| compound | space group | functional | remark | energy of mixing from GaAlTeS and GaAlSeS in the P3m1 structure [meV/atom] |
|---|---|---|---|---|
| Al$_4$Ga$_4$Te$_3$SeS$_4$ | P3m1 | M06-SX | doubtful: it includes the strain energy of another functional's geometry | 1.861 |
| Ga₂Al₂TeSeS₂ | Pm | RPA@r²SCAN | - | 3.815 |